DFT results

gas-phase reaction BH3(NH3) → BH3 + NH3; CCSD(T)//PBE0-D3(BJ); bond dissociation enthalpy at 298 K 113.7 kJ/mol
Rh on Ag(110) in pseudomorphic registry, 3 monolayers; r2SCAN+rVV10; work function 4.64 eV; shortest distance from the first layer to substrate Ag 2.82 Å; Bader charge per atom of the first layer -0.03 e; magnitude of the top layer's Hirshfeld spin moment per atom 1.42 μB; top layer's d-band centre relative to the Fermi level -1.71 eV
F⁺ fragment ion production via e⁻ + ZrF3 → ZrF2 + F⁺ + 2e⁻ in the gas phase; PBE0-D3(BJ)//ωB97X-D3(BJ) (remark: not checked against measurements; a ground state's spin is unsure); thermochemical threshold energy at 0 K 24.20 eV
aqueous cleavage of the Ge-O bond of GeF3-OSiH3 (a cluster model of SiGe's oxide) by H2O2 (keeping its O-O bond), 3 further explicit waters, etchant at 1 mol/L, associative path; ωB97M-V/C-PCM//B3LYP-D4 (remark: this method missed its lab check); Gibbs energy of the product complex relative to the separated reactants (25 °C) 17.1 kJ/mol
4H-SiC (P63mc), O on C's site next to a vacancy of Si, on the hexagonal site of C and the quasi-cubic site of Si, net spin 1 μB at charge +1 and 2 μB at charge 0; DD-r2SCAN (remark: may be a broken-symmetry spin state); mass-weighted displacement ΔQ between the charge states (+1/0) 0.71 amu^½ Å; largest displacement of an atom between the charge states (+1/0) 0.08 Å
reaction TaH(Cp)* → Ta(Cp)* + H* on Si-terminated TaSi2(10-12); r2SCAN+rVV10//rev-vdW-DF2 (remark: this method puts whole depositions too far uphill); reaction energy (each species adsorbed separately) 0.04 eV
antiparallel bilayer of WSi2N4 in AbBcBbA BaAcAaB stacking, sites lettered from the bottom, anions in capitals; rev-vdW-DF2 with spin-orbit coupling (remark: not checked against measurements); valence band maximum relative to the vacuum above (at Γ) -5.321 eV; share of the valence band maximum on layer 1 from the bottom 50 %; share of the valence band maximum on layer 2 from the bottom 50 %; conduction band minimum relative to the vacuum above (at K) -3.319 eV; share of the conduction band minimum on layer 1 from the bottom 50 %; share of the conduction band minimum on layer 2 from the bottom 50 %
a-SiO2 surface at a coverage of 4.1 OH/nm², band of the C-H stretch of CH2 bonded to C and N (the higher in wavenumber of 2 such; one mode per cell) at the reacting site after the step O-H* + O-Hf(NEtMe)3* → (O)2Hf(NEtMe)2* + HNEtMe (earlier: Hf(NEtMe)4 binds at O-H and loses NEtMe as HNEtMe), 1.5 nm² cell; rev-vdW-DF2 (remark: such values missed their lab check in r2SCAN+rVV10; one small patch, and a learned potential made the glass; the product may have lower forms); harmonic wavenumber 2965 cm-1